| formula | space group | theory | remark | result |
|---|---|---|---|---|
| CuGaCl$_4$ | I-4 | LMBJ | doubtful | harmonic mean of the directional hole effective masses 9.107 m₀ |
| Pb$_3$HgSe$_2$Te$_2$ | P3m1 | DFT-r2SCAN | doubtful | harmonic mean of the directional hole effective masses 0.214 m₀ |
| RbSnH$_2$ | C2 | DFT-PBEsol | doubtful | harmonic mean of the directional hole effective masses 1.366 m₀ |
| GaAl4P2N3 | C2 | r2SCAN+D3(BJ) | - | harmonic mean of the directional hole effective masses 1.648 m₀ |
| CsK$_2$Br$_3$ | P-3m1 | N12 | - | harmonic mean of the directional hole effective masses 1.629 m₀; Hill shear modulus 6.69 GPa; isotropic Young's modulus in the Voigt–Reuss–Hill (VRH) scheme 16.95 GPa; single-crystal elastic constant C11 19.98 GPa; single-crystal elastic constant C12 6.81 GPa |
| ordered MgSe$_{0.5}$S$_{1.5}$ | Pm | DFT-r2SCAN | doubtful | harmonic mean of the directional hole effective masses 0.651 m₀ |
| K$_3$F$_2$Br | Immm | DFT-PBEsol | doubtful | harmonic mean of the directional hole effective masses 1.418 m₀ |
| GaAl$_4$N$_2$P$_3$ | I-4m2 | DFT-r2SCAN | doubtful: the gap is so narrow that the bands may be inverted | harmonic mean of the directional hole effective masses 0.316 m₀ |
| Cd$_5$ZnSe$_2$S$_2$Te$_2$ | Cm | DFT-PBEsol | - | harmonic mean of the directional hole effective masses 0.202 m₀; Hill shear modulus 16.51 GPa; isotropic Young's modulus in the Voigt–Reuss–Hill (VRH) scheme 44.77 GPa; highest Γ-point phonon frequency of the simulation cell 290.0 cm⁻¹; ΔE$_{mix}$ vs. Cm Cd$_5$ZnSe$_4$Te$_2$ and Cm Cd$_5$ZnS$_4$Te$_2$ -0.363 meV/atom; ν (Hill average) 0.356 |
| Bi<sub>2</sub>SSb<sub>2</sub>SeTe<sub>4</sub> | P2/m | r2SCAN+D3(BJ) | - | harmonic mean of the directional hole effective masses 0.140 m₀; highest Γ-point phonon frequency of the simulation cell 186.9 cm⁻¹; ΔE$_{mix}$ vs. P2/m BiSbSeTe$_2$ and P2/m BiSbSTe$_2$ 3.957 meV/atom |
| LiY$_2$C$_3$O$_9$F | P-6m2 | DFT-PBEsol | - | harmonic mean of the directional hole effective masses 1.675 m₀; Hill shear modulus 45.61 GPa; isotropic Young's modulus in the Voigt–Reuss–Hill (VRH) scheme 120.9 GPa; single-crystal elastic constant C11 222.1 GPa; single-crystal elastic constant C12 105.3 GPa; single-crystal elastic constant C13 45.36 GPa |
| MgCdHgTe$_3$ | Cm | PBEsol+D3(BJ) | - | harmonic mean of the directional hole effective masses 0.154 m₀ |
| MgAl$_2$SeS$_2$Te | P1 | DFT (LDA) | doubtful | harmonic mean of the directional hole effective masses 0.974 m₀ |
| FrCuS | Cmcm | r2SCAN+rVV10 | doubtful | harmonic mean of the directional hole effective masses 0.548 m₀ |
| CsRbPb2Cl6 | Pmn21 | DFT-r2SCAN | - | harmonic mean of the directional hole effective masses 1.782 m₀; Hill shear modulus 8.49 GPa; isotropic Young's modulus in the Voigt–Reuss–Hill (VRH) scheme 22.01 GPa; ν (Hill average) 0.297; longitudinal wave velocity of the polycrystalline aggregate 2.610 km s⁻¹ |
| InAl$_2$P$_2$Sb | Cm | DFT-r2SCAN | doubtful | harmonic mean of the directional hole effective masses 0.247 m₀ |
| Na$_5$CuSb$_2$ | R-3m | r2SCAN+D3(BJ) | - | harmonic mean of the directional hole effective masses 0.491 m₀ |
| NaCd$_2$GaO$_4$ | I-42m | DFT-PBEsol | - | harmonic mean of the directional hole effective masses 0.584 m₀; Hill shear modulus 20.93 GPa; isotropic Young's modulus in the Voigt–Reuss–Hill (VRH) scheme 57.87 GPa; single-crystal elastic constant C11 131.9 GPa; single-crystal elastic constant C12 78.27 GPa; single-crystal elastic constant C13 82.69 GPa |
| K$_3$Pr$_2$YS$_6$ | C2/m | r2SCAN+SOC | - | harmonic mean of the directional hole effective masses 1.092 m₀; maximum site-projected spin moment 1.858 Bohr magnetons; magnitude of the largest atomic orbital magnetic moment 0.406 Bohr magnetons |
| HfTiGe$_2$C$_4$ | P3m1 | DFT-PBEsol | doubtful | harmonic mean of the directional hole effective masses 1.424 m₀ |
| Fr$_2$Na$_3$I$_2$Cl$_3$ | Cm | DFT-HSE06 | doubtful | harmonic mean of the directional hole effective masses 1.656 m₀ |
| In$_2$GaAl$_2$N$_5$ | I-4m2 | DFT-PBEsol | - | harmonic mean of the directional hole effective masses 0.339 m₀; Hill shear modulus 81.64 GPa; isotropic Young's modulus in the Voigt–Reuss–Hill (VRH) scheme 211.1 GPa; single-crystal elastic constant C11 308.4 GPa; single-crystal elastic constant C12 62.55 GPa |
| Sr$_2$AuP | R3m | optB88-vdW | doubtful | harmonic mean of the directional hole effective masses 1.569 m₀ |
| Ga2Al2Te5Se | Cm | r2SCAN+D3(BJ) | - | harmonic mean of the directional hole effective masses 0.416 m₀; highest Γ-point phonon frequency of the simulation cell 297.9 cm⁻¹; ΔE$_{mix}$ vs. Cmc21 GaAlSe$_3$ and Cmc21 GaAlTe$_3$ 13.01 meV/atom |
| KAgF$_6$ | R-3m | SCAN+rVV10 | doubtful | harmonic mean of the directional hole effective masses 3.936 m₀ |
| Li$_4$Ta$_3$NbO$_{12}$ | Im-3m | DFT-PBEsol | doubtful | harmonic mean of the directional hole effective masses 1.636 m₀ |
| MgZrPbO$_5$ | P-1 | DFT-PBEsol | doubtful | harmonic mean of the directional hole effective masses 2.407 m₀ |
| SrAg$_2$S$_2$ | I4$_1$/amd | DFT-PBEsol | - | harmonic mean of the directional hole effective masses 0.405 m₀; Hill shear modulus 17.35 GPa; isotropic Young's modulus in the Voigt–Reuss–Hill (VRH) scheme 46.04 GPa; single-crystal elastic constant C11 70.37 GPa; single-crystal elastic constant C12 14.77 GPa |
| Cd6Se2TeS3 | P1 | DFT-PBEsol | - | harmonic mean of the directional hole effective masses 0.207 m₀; Hill shear modulus 16.14 GPa; isotropic Young's modulus in the Voigt–Reuss–Hill (VRH) scheme 44.01 GPa; ν (Hill average) 0.364; longitudinal wave velocity of the polycrystalline aggregate 3.749 km s⁻¹ |
| Al2SSe2 | Imm2 | DFT-r2SCAN | - | harmonic mean of the directional hole effective masses 1.251 m₀ |
| HgZn$_3$Te$_3$S | Cm | WC | - | harmonic mean of the directional hole effective masses 0.207 m₀; ΔE$_{mix}$ vs. Cm HgZn$_3$S$_4$ and Cm HgZn$_3$Te$_4$ 40.16 meV/atom |
| PbCd$_2$Se$_3$ | P3m1 | DFT-PBEsol | - | harmonic mean of the directional hole effective masses 0.833 m₀ |